Formula  System  Method  Remark  Adsorption energy relative to that on the clean surface (positive = destabilized) [eV]
atomic H adsorbed on Mo(110) precovered with 1.1 PhEt per nm²  1.75 nm² cell, PhEt: ethylbenzene  r2SCAN+rVV10//rev-vdW-DF2  the same calculation in rev-vdW-DF2 missed its lab check on clean surfaces; the clean surface's cell may differ in width  0.01
CH<sub>2</sub>OH(ad) on a Ru(0001) slab preloaded with 1.3 C5H4Et groups per nm²  lateral cell area: 1.59 nm²  RPBE//rev-vdW-DF2  the same calculation in rev-vdW-DF2 missed its lab check on clean surfaces; the clean surface's cell may differ in width  0.20